Calculated properties

## anatase-type tin dioxide, -1.2% (001) biaxial strain
revPBE+D3(BJ) results
conduction-band effective mass: 0.22 mₑ
observed: unstrained SnO2 (P42/mnm): electron mass = 0.3 m_e (density-of-states)

## KYF₂I₂ [R3m]
r2SCAN+rVV10+SOC results
remark: doubtful: the gap is so narrow that the bands may be inverted
conduction-band effective mass: 3.41 mₑ

## Sc₂Ti₂O₇ [C2/m], +1.5% strain along [100], no Poisson relaxation
r²SCAN results
conduction-band effective mass: 3.15 mₑ

## Sn4Se5S3 [Cm], -0.5% uniaxial strain along [100]
r2SCAN+D3(BJ) results
conduction-band effective mass: 0.35 mₑ